With PET-OMat-S (machine-learned potential), we obtain for rhombohedral TiTaC2 (No. 166) an average volume per atom of 10.7 Å^3/atom.